First-principles data

crystal & system & functional & remark & result \\
\hline
SiH3(NMe2) adsorbed on α-cristobalite SiO2(101) with 4.9 F per nm² & adsorbed as the whole molecule, 0.61 per square nanometre & r²SCAN+rVV10 & - & Bader charge on the adsorbate (net, positive for electron loss) 0.03 e; vacuum level shift upon adsorption -0.10 eV \\
Si2H6 on Si(100)(2×1) with a single OH and a single H on each dimer, the OH groups aligned on one side of the row & adsorbed as the whole molecule, 0.85 per square nanometre & r²SCAN+rVV10 & at best metastable, as a reacted form is lower in r2SCAN+rVV10; some Bader basins are ill defined & Bader charge on the adsorbate (net, positive for electron loss) -0.01 e \\
atomic H adsorbed on Mo(321) precovered with 10.8 H per nm² & 1.11 nm² cell & rev-vdW-DF2 & - & Bader charge on the adsorbate (net) -0.41 e; Δφ on adsorption 0.01 eV; upper end of the adsorbate's harmonic vibrational spectrum 1137 cm-1 \\
CH4 adsorbed on Ir(111) precovered with 7.8 CH per nm² & 1.03 nm² cell & rev-vdW-DF2 & - & Bader charge on the adsorbate (net) -0.01 e; Δφ on adsorption 0.05 eV; upper end of the adsorbate's harmonic vibrational spectrum 3048 cm-1 \\